Computed values

Calculations on a Ga atom (bonded to 4 O; 3.84 Å from the defect) at an O vacancy holding one H (charge -1; as H on metal; the missing O was bonded to 3 In and 1 Zn; nearest metals Zn at 1.6 Å, In at 2.0 Å, In at 2.3 Å, In at 2.5 Å and Ga at 3.6 Å) in glassy InGaZnO4 with LAK on r2SCAN geometries (remark: such values missed their lab check; a learned potential made the glass; metals trap two of the electrons, and in HSE06 such forms are almost never as stable as charge +1) yield a C_Q(⁷¹Ga) of 17.1 MHz.